Computed values

Sr3Co2O4Cl2 (space group I4/mmm) by r²SCAN+U => electrons per atom (filled shells, Co 3d) 7.2, band centre from the valence band top (filled shells, Co 3d) -3.36 eV, electrons per atom (filled shells, O 2p) 5.3, band centre from the valence band top (filled shells, O 2p) -2.66 eV, electrons per atom (filled shells, Cl 3p) 5.7, band centre from the valence band top (filled shells, Cl 3p) -3.78 eV
BaZnIn (space group P-6m2) by r2SCAN meta-GGA => electrons per atom (filled shells, Ba 5p) 6.0, band centre from the Fermi level (filled shells, Ba 5p) -13.88 eV, electrons per atom (filled shells, Zn 3d) 10, band centre from the Fermi level (filled shells, Zn 3d) -7.32 eV, electrons per atom (filled shells, In 5s) 1.6, band centre from the Fermi level (filled shells, In 5s) -5.21 eV